When AlGaO$_3$ (R3c) is calculated with MACE-MPA-0 (machine-learned potential), the total-energy difference E − E(ordered R32) is -3.314 meV per atom.